Calculated properties

Within r2SCAN+rVV10, α-SnO (space group P4/nmm) (+1.5% biaxial strain in the (001) plane, other dimensions held) is found to have an energy relative to the unstrained structure of 4.138 meV/atom and an average in-plane normal stress (+ tensile, − compressive) of 2.876 GPa.
Within DFT-LDA, SiC (silicon carbide) (space group P3m1, trigonal) (+3.38% shear strain between [0001] and [1-100]) is found to have an energy relative to the unstrained structure of 6.004 meV/atom and a shear component of the stress tensor of 5.594 GPa.
CdGeSb2Te5 (space group P3m1, trigonal) (+1% biaxial strain in the (0001) plane) was studied in rev-vdW-DF2, where its energy relative to the unstrained structure equals 1.253 meV/atom and its average in-plane normal stress (+ tensile, − compressive) equals 0.668 GPa.
SiO2 (silicon dioxide) (space group Fd-3m, cubic) (-1.2% uniaxial strain along [111]) was studied in DFT (PBE), where its energy relative to the unstrained structure equals 1.715 meV/atom and its applied uniaxial stress (σ > 0 for tension) equals -2.458 GPa.
As2O5 (space group Fdd2) (+2.4% biaxial strain in the (100) plane, other dimensions held) was studied in MACE-MPA-0 (machine-learned potential), where its energy relative to the unstrained structure equals 2.855 meV/atom and its average in-plane normal stress (+ tensile, − compressive) equals 1.070 GPa.
GaIn4ScN6 (space group P3m1, trigonal) (+1.5% biaxial strain in the (0001) plane) was studied in SevenNet-0 (machine-learned potential), where its energy relative to the unstrained structure equals 4.244 meV/atom and its average in-plane normal stress (+ tensile, − compressive) equals 2.924 GPa.
Within PET-MAD-S 1.6+D3(BJ) (machine-learned potential), ordered GaTe0.5Se0.5 (space group P6_3mc, hexagonal) (+1.5% biaxial strain in the (0001) plane) is found to have an energy relative to the unstrained structure of 3.628 meV/atom and an average in-plane normal stress (+ tensile, − compressive) of 1.399 GPa.
Within DFT (PBEsol), paraelectric lithium tantalate (-2% uniaxial strain along [0001]) is found to have an energy relative to the unstrained structure of 2.992 meV/atom and an applied uniaxial stress (σ > 0 for tension) of -4.488 GPa.
Within MACE-MPA-0 (machine-learned potential), ZnMn2Te3 (space group P-3m1, trigonal) (-1.5% uniaxial strain along [0001], other dimensions held) is found to have an energy relative to the unstrained structure of 1.314 meV/atom and an applied uniaxial stress (σ > 0 for tension) of -1.166 GPa.
HfPtSe4 (space group P2/m) (-1.5% biaxial strain in the (100) plane) was studied in rev-vdW-DF2, where its energy relative to the unstrained structure equals 3.957 meV/atom and its average in-plane normal stress (+ tensile, − compressive) equals -1.795 GPa.
Within MACE-MPA-0 (machine-learned potential), ordered LiTa0.5Nb0.5O3 (space group R-3, rhombohedral) (-4.5% biaxial strain in the (0001) plane) is found to have an energy relative to the unstrained structure of 37.99 meV/atom and an average in-plane normal stress (+ tensile, − compressive) of -13.03 GPa.
ordered Ge0.5Si0.5O2 (space group C222_1, orthorhombic) (+0.5% biaxial strain in the (010) plane) was studied in DFT-LDA, where its energy relative to the unstrained structure equals 0.101 meV/atom and its average in-plane normal stress (+ tensile, − compressive) equals 0.244 GPa.
high-temperature tetragonal niobium oxide phosphate (-3% biaxial strain in the (001) plane) was studied in DFT (PBE), where its energy relative to the unstrained structure equals 19.95 meV/atom and its average in-plane normal stress (+ tensile, − compressive) equals -8.079 GPa.
ordered MoS0.25Se1.75 (space group P3m1, trigonal) (-2% biaxial strain in the (0001) plane) was studied in PET-MAD-S 1.6+D3(BJ) (machine-learned potential), where its energy relative to the unstrained structure equals 10.17 meV/atom and its average in-plane normal stress (+ tensile, − compressive) equals -4.214 GPa.
ordered Na0.5Li0.5NbO3 (space group R3, rhombohedral) (+0.5% biaxial strain in the (10-10) plane) was studied in PET-OMAD-S (machine-learned potential), where its energy relative to the unstrained structure equals 0.352 meV/atom and its average in-plane normal stress (+ tensile, − compressive) equals 1.005 GPa.
Within MEAM (force field), Ni2CoFe (space group Pmm2, orthorhombic) (+1% uniaxial strain along [001]) is found to have an energy relative to the unstrained structure of 0.617 meV/atom and an applied uniaxial stress (σ > 0 for tension) of 1.732 GPa.
An isolated sheet of GeSb2S4 (-0.5% biaxial strain in its plane) was studied in rev-vdW-DF2, where its energy relative to the unstrained structure equals 0.467 meV/atom and its average in-plane stress (tensile positive) equals -0.671 N/m.
PtTiSi (space group Pnma, orthorhombic) (+1% biaxial strain in the (010) plane) was studied in PET-MAD-S 1.6 (machine-learned potential), where its energy relative to the unstrained structure equals 2.508 meV/atom and its average in-plane normal stress (+ tensile, − compressive) equals 2.612 GPa.
ordered Mg0.5Zn0.5O (space group R3m, rhombohedral) (-1.5% biaxial strain in the (10-10) plane) was studied in rigid-ion Morse (force field), where its energy relative to the unstrained structure equals 2.700 meV/atom and its average in-plane normal stress (+ tensile, − compressive) equals -2.393 GPa.
TiNbN2 (space group C2/m) (+1.5% uniaxial strain along [010], other dimensions held) was studied in PET-MAD-S 1.6 (machine-learned potential), where its energy relative to the unstrained structure equals 2.964 meV/atom and its applied uniaxial stress (σ > 0 for tension) equals 6.122 GPa.
ZrSi2O6 (space group C222, orthorhombic) (-3% uniaxial strain along [010], other dimensions held) was studied in PET-OMat-S (machine-learned potential), where its energy relative to the unstrained structure equals 6.017 meV/atom and its applied uniaxial stress (σ > 0 for tension) equals -3.606 GPa.
AgAlO2 (space group Pna21) (+2.4% biaxial strain in the (010) plane) was studied in MACE-MPA-0 (machine-learned potential), where its energy relative to the unstrained structure equals 5.676 meV/atom and its average in-plane normal stress (+ tensile, − compressive) equals 2.892 GPa.
ordered Mg0.2Zn0.8O (space group Cm, monoclinic) (+1% biaxial strain in the (100) plane) was studied in r2SCAN meta-GGA, where its energy relative to the unstrained structure equals 1.389 meV/atom and its average in-plane normal stress (+ tensile, − compressive) equals 1.995 GPa.
Within PET-MAD-S 1.6 (machine-learned potential), an isolated sheet of Pt2SnS2Te3Se (+2.4% uniaxial strain along a shortest lattice vector) is found to have an energy relative to the unstrained structure of 4.651 meV/atom and an in-plane uniaxial stress (+ tensile, − compressive) of 1.470 N/m.